HfO₂ (amorphous), one N2 molecule, energetically preferred site in one glass model, centered 1.87 Å from the nearest atom of the unperturbed network, closest approach N–O at 2.36 Å, guest at rest; r2SCAN+rVV10 (remark: a learned potential made the glass; bonds of the glass change; for the intact gas, which may also react with the glass); QTAIM charge of the molecule -0.13 e; molecular bond distance d_mol 1.113 Å; greatest distance moved by any atom of the glass 1.10 Å; energy cost of deforming the glass 0.95 eV; residual strain energy E_strain after removing the gas 0.17 eV
gaseous SiEt2, name: diethylsilicon; binary-encounter-Bethe (BEB) theory on Hartree-Fock orbitals with an ωB97M-V threshold (remark: not checked against measurements); total electron ionization cross section at 8 eV 0.0108 Å²; total electron ionization cross section at 10 eV 0.679 Å²; total electron ionization cross section at 12 eV 1.40 Å²; total electron ionization cross section at 15 eV 2.86 Å²; total electron ionization cross section at 20 eV 6.24 Å²; total electron ionization cross section at 30 eV 11.0 Å²
B4 ZnO, pair made of O-site F and O-site N, charge 0, Cs symmetry, local vibrational mode: the highest of 4, mainly a stretch of Zn-N; r2SCAN; fractional contribution of the defect's nitrogen atom to the kinetic energy of the mode 0.87; kinetic energy distribution (KED) fraction for one zinc atom 1.88 Å from the defect's nitrogen 0.07; inclination to the c axis of the motion of the nitrogen atom in the defect 83 °
gas-phase dissociation Zr(NMe2)(OH)2⁺ → Zr(NMe2)(OH) + OH⁺; ωB97M-V//ωB97X-D3(BJ) (remark: not checked against measurements; a ground state's spin is unsure; spin-contaminated); fragmentation energy at 0 K 12.82 eV
wurtzite GaN with 4.17% Li and 8.33% Zr on the cation sublattice, unstressed, disorder represented by a single Ga₄₂Zr₄Li₂N₄₈ quasirandom cell; PBEsol (remark: not checked against measurements); square of the thickness-mode electromechanical coupling factor k_t 3.1 %
W(110) with 8.0 O/nm² on the terrace, etch step *WO2 + *O → WO3(g) (the W is an adatom, and takes O from the terrace), cell area 1.13 nm²; r2SCAN+rVV10 (remark: not checked against measurements); E_rxn to the isolated products 5.95 eV; reaction energy with the adsorbed products as the final state 0.15 eV; product desorption energy 5.81 eV; reaction energy to the most stable adsorbed product state found 0.00 eV; E_des (from the most stable adsorbed form found) 5.95 eV
reaction Ni(dmap)2(g) + 3 SiH2Cl2(g) → NiSi2(s) + CH3N(CH3)CH2C(CH3)O(g) + CH3NCH2(g) + SiCl2(g) + 3/2 C2H2(g) + 5/2 H2(g) + 4 HCl(g) + H2O(g), dmap: 1-dimethylamino-2-propoxide; optB88-vdW//rev-vdW-DF2 (remark: this method missed its lab check, putting depositions too far uphill); E_elec(products) − E_elec(reactants) 9.05 eV; reaction free energy ΔG(T = 200 °C, p_i = 1 bar for each gas) 2.35 eV; reaction free energy ΔG(T = 300 °C, p_i = 1 bar for each gas) 1.13 eV; reaction free energy ΔG(T = 400 °C, p_i = 1 bar for each gas) -0.09 eV
RhYGe (Pnma, no. 62), at the r2SCAN equilibrium geometry, lattice constants ordered b < a < c; LAK; product of bulk resistivity and electron mean free path for current along a, with constant mean free path 30.0 ×10⁻¹⁶ Ω m²; resistivity–mean free path product for transport along b, constant-λ approximation 17.0 ×10⁻¹⁶ Ω m²; resistivity–mean free path product for transport along c, constant-λ approximation 27.4 ×10⁻¹⁶ Ω m²; ratio λ/⟨σ⟩ of mean free path to direction-averaged conductivity (constant λ) 23.3 ×10⁻¹⁶ Ω m²
gas-phase reaction W(CH3)6 → W(CH2)(CH3)4 + CH4; r2SCAN+rVV10//PBE0-D3(BJ) (remark: the same calculation in ωB97M-V missed its lab check on main-group barriers); one-step enthalpy of activation, 298 K 132.2 kJ mol⁻¹
the gas-phase dissociative ionization e⁻ + SnF2(OH) → SnF(OH)⁺ + F + 2 e⁻; r2SCAN-D4//ωB97X-D3(BJ) (remark: not checked against measurements); 0 K thermochemical limit for the reaction 12.93 eV
the gas-phase dissociation TiCl3(NEt2) → TiCl2(NEt2) + Cl; r2SCAN-D4//ωB97X-D3(BJ) (remark: not checked against measurements); bond cleavage energy at 0 K 4.43 eV
CH₂C(CH)O* + O* → CHC(CH)O* + OH* on Ru(101̄5); harmonic transition-state theory on RPBE//rev-vdW-DF2; log10 of the forward rate coefficient in s⁻¹ per surface site at 200 °C, for unit coverages of the reactants -5.7; log10 of the forward rate coefficient in s⁻¹ per surface site at 300 °C, for unit coverages of the reactants -2.4; log10 of the forward rate coefficient in s⁻¹ per surface site at 400 °C, for unit coverages of the reactants 0.0; log10(k_rev/s⁻¹) at 300 °C, per site at unit coverages 2.2
Si(100)-2×1 with both atoms of every dimer capped by a single H, reaction Si-H* + AlMe3 → Si-AlMe2* + CH4 (ligand exchange on a hydrogen-ended surface), surface supercell of 1.18 nm²; transition-state theory on rev-vdW-DF2//r2SCAN+rVV10 (remark: not checked against measurements); base-10 logarithm of the rate constant (s⁻¹) at 300 °C, with the adsorbed state as the initial state 4.5; base-10 logarithm of the rate constant (s⁻¹) at 400 °C, with the adsorbed state as the initial state 5.7
the gas-phase dissociative ionization e⁻ + WO2Me2 → W(O)Me2⁺ + O + 2 e⁻; CCSD(T)//ωB97X-D3(BJ) (remark: not checked against measurements; some of this molecule's thresholds have a large triples correction); 0 K thermochemical limit for the reaction 15.10 eV
a-Ga₂O₃, Ga atom (bonded to 4 O; to 5 O without the defect; 2.30 Å from the defect) at an O vacancy holding one H (charge +1; as H on metal; the missing O was bonded to 4 Ga; nearest metals Ga at 1.8 Å, Ga at 2.1 Å, Ga at 2.2 Å, Ga at 2.3 Å and Ga at 3.4 Å); HSE06 on r2SCAN geometries (remark: such values missed their lab check; a learned potential made the glass); ⁷¹Ga QCC (C_Q) -17.5 MHz
bare Mo(110) versus α-cristobalite SiO2(101) with 4.9 single silanols per nm², initial uptake of MoCl5 after the inhibitor aniline (100 Pa; a full layer wherever it stays), precursor at 10 Pa; transition-state theory on optB88-vdW//r2SCAN+rVV10 (no better than guessing on published processes) (remark: r2SCAN+rVV10 missed its lab check on sticking probabilities; first steps on ideal surfaces, not a film's selectivity; the limits are for a further step that takes 1 s or no time; this approach missed its lab check on selectivity; uptake on hydroxylated cristobalite may be too high); lower limit of log10 of the uptake rate on Mo(110) over that on hydroxylated cristobalite (400 °C) -1.4; upper limit of log10 of the uptake rate on Mo(110) over that on hydroxylated cristobalite (400 °C) 0.0
interstitial hydrogen near the interface between amorphous Al₂O₃ and the underlying amorphous InGaZn₄O₇, 1.2 Å inside a-InGaZn₄O₇ from interface 1, coordinated by 1 O (q = +1) or 1 In (q = -1), E_F = E_V of a-InGaZn₄O₇, H₂ molecule reference; r2SCAN (remark: one site in one model; its depth differs with its charge; not checked against measurements); formation energy, charge state +1 -1.71 eV
4H-SiC, pair made of Si-site As and a C vacancy, 4H polytype, charge 0, spin 1/2, on the hexagonal site of Si and the quasi-cubic site of C, about Cs symmetry, nucleus: Si with 3 C at 1.87 to 1.98 Å, 3.04 Å from the atom with the most spin, mean of 2 alike; HSE06 (remark: the isotropic part lacks core polarization); ²⁹Si A-tensor principal component of least magnitude -24.1 MHz; ²⁹Si hyperfine parameter A_2 (principal values ordered by magnitude) -28.8 MHz; largest-magnitude principal component of A(²⁹Si) -43.6 MHz
gas-phase dissociative ionization e⁻ + Al(CH2Ph)Cl2 → Al(CH2Ph)Cl⁺ (rearranged) + Cl + 2 e⁻; PBE0-D3(BJ)//ωB97X-D3(BJ) (remark: not checked against measurements); 0 K thermochemical limit for the reaction 11.37 eV
the gas-phase dissociative electron attachment e⁻ + SiCl2(C2H4) → SiCl2⁻ + C2H4; ωB97M-V//ωB97X-D3(BJ) (remark: not checked against measurements); 0 K thermochemical limit for the reaction -0.19 eV
a-Al₂O₃ (7.2 OH/nm²), O atom (bonded to C, and to Al of the surface) of intact adsorbed acetone, adsorbate coverage of 0.90 per nm²; r2SCAN ΔSCF on r2SCAN+rVV10 geometries (remark: one small patch, and a learned potential made the glass; the surface is metastable, as it has a lower form; less sure, as electrons probably drifted into a level that the hole pulls down); O 1s BE (vs. E_vac of the adsorbate-free surface, one-point calibration to experiment) 538.61 eV; O 1s binding energy shift relative to the substrate peak 2.58 eV; final-state component of the O 1s CLS (referenced to the substrate line) 0.34 eV
AlMe2Cl adsorbed on hydroxylated bixbyite Y2O3(111), with 3.1 bridging OH per nm², coverage 0.52 per nm², intact; r2SCAN+rVV10 (remark: not checked against measurements; counts from the monomer, though the vapour can be largely dimers); adsorption energy, negative when adsorption is favourable -3.38 eV
gas-phase reaction ZnI2 → Zn + I2; r2SCAN+rVV10//PBE0-D3(BJ) (remark: not checked against measurements); reaction enthalpy at 298 K 286.9 kJ mol⁻¹
α-cristobalite SiO₂(101) at a coverage of 4.9 NH₂ nm⁻², band of the scissor of NH2 bonded to Si (one mode per cell) at the reacting site before the step N-H* + SiMe3(NMe2) → N-SiMe3* + HNMe2, simulation cell of 1.6 nm²; rev-vdW-DF2 (remark: such values missed their lab check in r2SCAN+rVV10; one of several forms of this termination); harm. freq. 1519 cm-1